vdW-DF2 predicts that a neutral P vacancy (site 1 of 3) in La2Ir3NiP4 (P-4m2) (40-atom cell, from the pure elements) (remark: doubtful: it includes the strain energy of another functional's geometry) has a formation energy E_f of 0.43 eV.
PBEsol predicts that neutral hydrogen in an interstitial position (Hᵢ) in ZrTi₂MoN₂ (No. 10) (vs. pure elements, 24 atoms/cell) has a formation energy E_f of -0.57 eV.
HSE06 gives a neutral platinum-on-bismuth antisite (Pt_Bi) in Sc₆PtBi₂ (No. 157) (vs. pure elements, 27 atoms/cell) (remark: doubtful: it includes the strain energy of another functional's geometry) a formation energy E_f of -0.68 eV.
PBEsol predicts that a neutral chromium-site vacancy (V_Cr) in CrPt₆Sb (No. 123) (vs. pure elements, 32 atoms/cell) has a formation energy E_f of 1.08 eV.